Computed values

The (0001) surface of LaAlSi2 (space group P-3m1) was studied in r²SCAN, where its γ_surf equals 0.87 J/m2. ScNiPt2 (space group P4/mmm) was studied in r²SCAN, where its density ρ equals 13.90 g/cc, its energy above the convex hull of competing phases equals -24 meV atom⁻¹, its cohesive energy (E_coh) equals 5.95 eV per atom and its density of states at the Fermi energy equals 0.51 per eV per atom. Within r2SCAN+rVV10, MgIn4ON4 (space group Pmn2_1) is found to have a bulk elastic modulus of 135 GPa. Within r2SCAN+rVV10, Ba2RuH6 (space group Fm-3m) is found to have a density ρ of 4.98 g/cc, an energy above the convex hull of competing phases of -185 meV atom⁻¹ and a cohesive energy (E_coh) of 3.47 eV per atom. Mg3Ni2 (space group P2_1/m) was studied in r²SCAN, where its density ρ equals 3.92 g/cc, its energy above the convex hull of competing phases equals 97 meV atom⁻¹, its cohesive energy (E_coh) equals 2.92 eV per atom and its density of states at the Fermi energy equals 0.49 per eV per atom. Within derived from HSE06, and from the study of doping limits (r2SCAN, against HSE06's band edges), AgZn2GaS4 (space group I-42m) is found to have an energy difference between the n-type and p-type doping limits of 1.28 eV. Within r²SCAN, NaLaVO4 (space group P4/nmm) is found to have a maximum atomic magnetic moment μ_max of 0.66 Bohr magnetons, a magnetisation μ_0M of 0.00 T and an energy of the lowest non-ferromagnetic order relative to the ferromagnetic state of -68 meV per magnetic atom. Within r²SCAN, DyRuBeB (space group P2_12_12_1) (remark: 4f moments left out) is found to have a magnetic moment per atom of 0.00 Bohr magnetons per atom. Within r²SCAN, PbO (space group P4/nmm) is found to have a modulus of rigidity of 12 GPa and an elastic modulus (E) of 30 GPa. Ba2ScZrSn2 (space group P-4m2) was studied in r2SCAN+rVV10, where its density ρ equals 5.35 g/cc, its energy above the convex hull of competing phases equals 102 meV atom⁻¹, its cohesive energy (E_coh) equals 4.22 eV per atom and its density of states at the Fermi energy equals 0.42 per eV per atom. Within r²SCAN, Ta2NbSnC2 (space group P6_3/mmc) is found to have a magnetic moment per atom of 0.00 Bohr magnetons per atom. Within HSE06, KNbO2 (space group Cm) is found to have a calculated band gap E_g of 1.91 eV. The (101) surface of Cu2Ge2WSe4S4 (space group P-42m) was studied in r²SCAN (remark: perhaps lowered by a distortion), where its γ_surf equals 0.35 J/m2. Ag3PbZn4In(AsO4)6 (space group C2) was studied in r²SCAN, where its volume equals 12.7 Å³/atom. Within an estimate of Ce³⁺'s light (r2SCAN+U ΔSCF and a learned potential's force constants, scaled to measurement), SrCa3Lu8O16 (space group P-4m2) is found to have a predicted energy of the 5d–4f luminescence of Ce³⁺ of 3.07 eV. Within r²SCAN, Ga14RhSiN16 (space group Cm) is found to have a magnetic moment per atom of 0.00 Bohr magnetons per atom. Within r²SCAN, Bi4B6O15 (space group C2/c) is found to have a density ρ of 7.35 g/cc, an energy above the convex hull of competing phases of 1 meV atom⁻¹ and a cohesive energy (E_coh) of 5.67 eV per atom. The (001) surface plane of Y2Si3 (space group Cmcm) was studied in r²SCAN, where its γ_surf equals 0.89 J/m2. Within HSE06, Cs2GaReN4 (space group I-4) is found to have a calculated E_g^dir of 3.53 eV. Within r2SCAN+D4, the (0001) surface plane of β-As2Te3 (space group R-3m) is found to have a γ_surf of 0.15 J/m2. Within RPBE, the (131) surface plane of Co2NiPt3 (space group Cmmm) is found to have a carbon adsorption energy calculated with the RPBE functional of 2.50 eV. Within r²SCAN, W3MoC4 (space group Fmm2) is found to have a density ρ of 13.89 g/cc, an energy above the convex hull of competing phases of 1 meV atom⁻¹, a cohesive energy (E_coh) of 7.67 eV per atom and a density of states at the Fermi energy of 0.15 per eV per atom. mcbirneyite (Cu3V2O8) was studied in r2SCAN+U+rVV10, where its density ρ equals 4.59 g/cc and its energy above the convex hull of competing phases equals 11 meV atom⁻¹. Experimentally, it has a density of 4.5 g/cm³ (mcbirneyite, calculated from X-ray cell). Within r2SCAN+U, the (201) surface plane of Cu3Ti2Nb2O12 (space group Pn-3) (remark: may be polar) is found to have a γ_surf of 1.30 J/m2. Within HSE06, sulvanite-type Cu3TaTe4 is found to have a calculated band gap E_g of 1.79 eV. AgTeO3 (space group P2_1/c) was studied in r²SCAN, where its density ρ equals 6.24 g/cc, its energy above the convex hull of competing phases equals -11 meV atom⁻¹ and its cohesive energy (E_coh) equals 3.54 eV per atom. Within r²SCAN, TaNb2O6 (space group P2_1/c) is found to have a calculated band gap E_g of 0.25 eV. The (001) surface plane of epsilon-Cu3Sn (space group Pmmn) (slab: large) was studied in RPBE, where its RPBE E_ad(CH3) equals 0.88 eV. CsHfV12Sn7Sb7 (space group P-6m2) was studied in r2SCAN+rVV10, where its density ρ equals 7.31 g/cc, its energy above the convex hull of competing phases equals 13 meV atom⁻¹, its cohesive energy (E_coh) equals 4.22 eV per atom and its density of states at the Fermi energy equals 0.32 per eV per atom. Zr2TaC2N (space group P-3m1) was studied in r²SCAN, where its volume equals 12.0 Å³/atom. La2S3 (space group I-42d) was studied in r²SCAN, where its magnetic moment per atom equals 0.00 Bohr magnetons per atom. Within r²SCAN, Ba2LaTaO6 (space group P2_1/c) is found to have a density ρ of 7.08 g/cc, an energy above the convex hull of competing phases of -31 meV atom⁻¹ and a cohesive energy (E_coh) of 6.68 eV per atom.